First-principles data

According to r2SCAN+rVV10, the reaction HfCl4 → HfCl3* + Cl* at a full inhibitor layer of aniline (bound by aniline → aniline*; 3.3 per nm²), less one molecule per cell, on non-crystalline HfO$_2$ with an areal fluorine density of 6.7 atoms nm⁻² (supercell area of 1.19 nm²) (remark: not checked against measurements; a lower path may exist; one patch of a glass that a learned potential made; the slab has a lower form; the top may be a constrained point on the way into the layer; the top of the way in, as none of the reaction's own was located) has a transition-state energy (relative to the separated reactants) of -0.72 eV and a shift of the transition-state energy by the inhibitor (inhibited less uninhibited surface, each at its best site) of 0.71 eV.